Calculated properties

Crystal & Symmetry & Case & Theory & Remark & Result & measured \\
\hline
Ru2Co3Ag & P4/mmm & - & r²SCAN+SOC & - & total magnetic moment per atom 1.1 μB per atom & - \\
Mg3HgZn4S8 & P3m1 & - & DFT-PBEsol & without LO-TO splitting & ω_max(Γ) 402 1/cm & - \\
VNi & Cmmm & - & HISS & doubtful: it relaxed to a cell whose proportions differ from the given one's by over 8% & D(E) averaged from about 0.2 eV below to about 0.2 eV above EF 0.480 states/eV per atom; ⟨vF⟩ 4.330 10⁵ m/s & - \\
Sn3PtS3Se5 & P3m1 & - & vdW-DF2 & - & heat of formation -0.3 eV/atom & - \\
CrMn2Ni & Fm-3m & - & DFT (LDA) & doubtful & D(E) averaged from about 0.2 eV below to about 0.2 eV above EF 1.328 states/eV per atom; ⟨vF⟩ 1.845 10⁵ m/s; near-EF spin polarization -48.42 %; highest spin moment of any atom 1.874 Bohr magnetons & - \\
Ti2Au2In3Ga & Fmmm & - & DFT-HSE06 & - & heat of formation -0.3 eV/atom & - \\
LaBiCu2O2Te2 & P4mm & - & DFT-PBEsol & - & lowest optical-branch frequency at the BZ center (negative for an imaginary mode) 37.63 1/cm & - \\
Nb2MoZn & P4/mmm & uniaxial [110] strain of -1.5% & DFT-PBEsol & - & lowest optical-branch frequency at the BZ center (negative for an imaginary mode) 135.6 1/cm & - \\
zincblende ZnS & - & +1.6% biaxial strain parallel to (110), zero out-of-plane strain & DFT-PBEsol & - & lowest optical-branch frequency at the BZ center (negative for an imaginary mode) 260.7 1/cm & - \\
LiRh2Sn & Fm-3m & - & DFT-r2SCAN & without LO-TO splitting & ω_max(Γ) 394 1/cm & - \\
Ca2C4N4SeS3 & P1 & - & BLYP & doubtful & direction-averaged hole mass mh (harmonic mean) 1.729 m₀ & - \\
Na3PO4 & I-42m & - & DFT-r2SCAN & - & heat of formation -2.3 eV/atom & Na3PO4 (P-421c): formation enthalpy -1917.4 kJ/mol (298 K) \\
Cd3S2Se & R3m & - & DFT-HSE06 & - & calculated E_gap 1.7 eV & - \\
In4AlP3Sb2 & Imm2 & at 8 GPa & SevenNet-0 (machine-learned potential) & - & average volume per atom 25 Å^3/atom & - \\
AgSnF6 & P-1 & +1.5% equibiaxial strain in (001) & DFT-PBEsol & - & lowest optical-branch frequency at the BZ center (negative for an imaginary mode) 62.50 1/cm & - \\
TiAl3-type Pd3In & I4/mmm & - & DFT-PBEsol & - & ρ(300 K) 5 uOhm cm & - \\